formula; system; theory; remark; result
water attack on a Si(OH)3-CH2SiH3 cluster representing SiC or SiCO with Si–C bond rupture in aqueous medium; no further explicit waters, etchant at 1 mol/L, an alternative to the lowest path found, dissociative path; ωB97M-V/SMD//B3LYP-D4; this method missed its lab check; ΔG‡(25 °C, largest rise from reactants or any earlier minimum) 218.9 kJ/mol
cleavage of the Si–N bond by aqueous F⁻ in the Si(NH2)3-NHBH2 cluster model of SiBN; associative pathway, 3 additional explicit waters, etchant concentration 1 mol/L; r²SCAN-D4/SMD//B3LYP-D4; "this method missed its lab check; ωB97M-V's Si-N barriers are far below those from measured etch rates"; "ΔG‡(25 °C, largest rise from reactants or any earlier minimum) 98.9 kJ/mol; log₁₀(k_TST/s⁻¹) per bond (25 °C, [etchant] = 1 M) -4.5"
the aqueous cleavage of the Si-Si bond of Si(SiH3)2(OH)-SiH3 (a cluster model of silicon) by water; 3 further explicit waters, in pure water, an alternative to the lowest path found, direct path with no adduct; LC-ωPBE-D3(BJ)/SMD//B3LYP-D4; this method missed its lab check; ΔG‡(25 °C, largest rise from reactants or any earlier minimum) 123.1 kJ/mol
aqueous oxidation of the Si-H bond of Si(OSiH3)(SiH3)2-H (a cluster model of silicon's native oxide) by peracetic acid; with 3 extra water molecules treated explicitly, 1 mol L⁻¹ etchant, oxidation via a multistep mechanism; PBE0-D3(BJ)/SMD//B3LYP-D4; this method missed its lab check; "ΔG‡(25 °C, largest rise from reactants or any earlier minimum) 92.2 kJ/mol; log₁₀(k_TST/s⁻¹) per bond (25 °C, [etchant] = 1 M) -3.4"
the aqueous cleavage of the Si-N bond of Si(OH)2-NH in the ring Si(OH)2NH(SiH2NH) (a cluster model of silicon nitride) by H3PO4; 3 further explicit waters, etchant at 1 mol/L, associative path; LC-ωPBE-D3(BJ)/SMD//B3LYP-D4; "this method missed its lab check; rough, as its top isn't a saddle; ωB97M-V's Si-N barriers are far below those from measured etch rates"; "ΔG‡(25 °C, largest rise from reactants or any earlier minimum) 8.8 kJ/mol; log₁₀(k_TST/s⁻¹) per bond (25 °C, [etchant] = 1 M) 11.2"
aqueous cleavage of the Si-N bond of Si(OH)2-NH in the ring Si(OH)2NH(SiH2NH)3 (a cluster model of silicon nitride) by HF with H3O⁺; reactants plus 3 explicit H2O, preformed etchant complex conc. 1 M, associative mechanism; r²SCAN-D4/SMD//B3LYP-D4; "this method missed its lab check; ωB97M-V's Si-N barriers are far below those from measured etch rates"; "ΔG‡(25 °C, largest rise from reactants or any earlier minimum) 25.8 kJ/mol; lg(k/s⁻¹) per bond from Eyring theory at 25 °C and c(preassociated etchant) = 1 mol/L 8.3"
neutral hydrolysis of the B–O bond of the borosilicate glass model cluster B(OH)2–OSi(OH)3 in water; neat H₂O, associative path, 3 added explicit H₂O; DLPNO-CCSD(T)/CBS//B3LYP-D4 plus ωB97M-V/SMD solvation; this method missed its lab check; "ΔG‡(25 °C, largest rise from reactants or any earlier minimum) 64.5 kJ/mol; log₁₀(k_TST/s⁻¹) per bond (pure H₂O, 25 °C) 1.5"
aqueous Si–O bond cleavage by H2O, assisted by H3PO4, in the low-k organosilicate model cluster Si(OSiH3)2(CH3)-OSiH3; 3 additional explicit H₂O, etchant at 1 mol L⁻¹, alternative pathway (direct, no adduct) rather than the lowest found; r²SCAN-D4/SMD//B3LYP-D4; this method missed its lab check; ΔG‡(25 °C, largest rise from reactants or any earlier minimum) 100.0 kJ/mol
aqueous Si-O scission with the H3PO4/H3O⁺ pair as the etchant (Si(OSiH3)3-OH cluster for SiO2); reactants plus 3 explicit H2O, preformed etchant complex conc. 1 M, associative mechanism; ωB97M-V/C-PCM//B3LYP-D4; this method missed its lab check; "ΔG‡(25 °C, largest rise from reactants or any earlier minimum) 65.0 kJ/mol; lg(k/s⁻¹) per bond from Eyring theory at 25 °C and c(preassociated etchant) = 1 mol/L 1.4"
HF-mediated Si–O bond scission in the SiO2 model cluster Si(OH)3-OSi(OH)F2 in water; associative pathway, 3 additional explicit waters, etchant concentration 1 mol/L; r²SCAN-D4/SMD//B3LYP-D4; this method missed its lab check; "ΔG‡(25 °C, largest rise from reactants or any earlier minimum) 29.4 kJ/mol; log₁₀(k_TST/s⁻¹) per bond (25 °C, [etchant] = 1 M) 7.6"
Ge–O bond-breaking reaction in acid hydrolysis of SiGe oxide with H3O⁺(aq), modeled by the Ge(OH)3-OSi(OH)3 cluster; associative pathway, 3 additional explicit waters, etchant concentration 1 mol/L; PBE0-D3(BJ)/SMD//B3LYP-D4; "this method missed its lab check; probably too high, as the hydronium must stay beside the bond"; "ΔG‡(25 °C, largest rise from reactants or any earlier minimum) 62.9 kJ/mol; log₁₀(k_TST/s⁻¹) per bond (25 °C, [etchant] = 1 M) 1.8"
the aqueous cleavage of the Ge-O bond of GeH(GeH3)2-OH (a cluster model of germanium) by HF; 3 further explicit waters, etchant at 1 mol/L, an alternative to the lowest path found, direct path with no adduct; ωB97M-V/SMD//B3LYP-D4; this method missed its lab check; ΔG‡(25 °C, largest rise from reactants or any earlier minimum) 67.6 kJ/mol